Computed values

formula  symmetry  method  result
ZnAu2MgCa  F222  BEEF-vdW  near-Fermi-level density of states (DOS, window half-width ≈ 0.4 eV) 0.435 states/eV per atom
ScVO2Cl2  Pmm2  rVV10  near-Fermi-level density of states (DOS, window half-width ≈ 0.4 eV) 0.378 states/eV per atom; spin polarization near the Fermi level 99.99 %; max. atomic spin moment ms 1.631 μB; enthalpy of mixing ΔH_mix from the Pmmn end members ScOCl and VOCl 18.84 meV/atom